Computed values

Q: What does r2SCAN+rVV10 give for BaCaYCuTeSe3 [Cmc21]?
A: The net magnetization is 0.00 Bohr magnetons per atom.

Task: estimate the r2SCAN+rVV10 result for In10MgSe16 [No. 115].
Answer: shear modulus of elasticity 17 GPa and Young's modulus of elasticity 47 GPa